We ran r²SCAN on the Nb₁₂MoSn₃ (101) surface [Pmmm, orthorhombic] and found that its surface formation energy is 2.13 J m-2.
We ran r2SCAN+rVV10 on Tl₃SrBiTe₄ [Cm, monoclinic] and found that its magnetic moment per atom is 0.00 μ_B/atom.
We ran r²SCAN on Li4Cu9AlAs2Cl2 [P4mm] and found that its V/N is 14.2 Å^3/atom.
When Cu₃As₂ [P2/m, monoclinic] is calculated with r2SCAN+rVV10, the V/N is 15.8 Å^3/atom.
When Rb₂Au₂Sn [Fdd2, orthorhombic] is calculated with r²SCAN, the E_form is -0.41 eV/atom.
When YNiSn₃ [Pbcm, orthorhombic] is calculated with r²SCAN, the modulus of rigidity is 43 GPa and the modulus of elasticity in tension is 108 GPa.
We ran r²SCAN on AlMo₃N₅ [P1̄, triclinic] and found that its E_form is -0.76 eV/atom.
When SrGa₂GeSiO₈ [P2₁/c, monoclinic] (start: r²SCAN) is calculated with GW (G0W0@r2SCAN), the computed bandgap energy is 6.77 eV.
When the Sc₄As₃ (001) surface [P4/nmm, tetragonal] is calculated with r2SCAN+rVV10, the surface formation energy is 0.98 J m-2.
We ran r2SCAN+rVV10 on Cu₂RuTe₃ [Pm, monoclinic] and found that its E_form is -0.18 eV/atom.
When ordered Cd₀.₅Zn₀.₅Se [I4̄2d, tetragonal] is calculated with r²SCAN, the magnetic moment per atom is 0.00 μ_B/atom.
We ran r2SCAN+U on Ni₂O₃ (dinickel trioxide) [Fddd, orthorhombic] and found that its maximum local magnetic moment is 1.63 μ_B, its magnetic polarization J is 0.00 T and its E(lowest non-FM order) − E(FM) is -11 meV per magnetic atom.
We ran r²SCAN on the (112̄0) facet of LiI (lithium iodide) [P6₃mc, hexagonal] and found that its surface formation energy is 0.15 J m-2.
We ran r²SCAN on MgBe₇S₈ [C2, monoclinic] and found that its magnetic moment per atom is 0.00 μ_B/atom.
We ran r2SCAN+U on GdLuY₂RuBr₅ [P1, triclinic] and found that its density ρ is 5.67 g/cm³ and its E_compound − E_competing phases is 23 meV atom⁻¹.
We ran r²SCAN on Mn₂AlGe₂ [P4/mmm, tetragonal] and found that its magnetic moment per atom is 0.00 μ_B/atom.